Hf6VCrMn8 [I4/mmm] by DFT-PBEsol (remark: doubtful) → net magnetization 0.17 μ_B/atom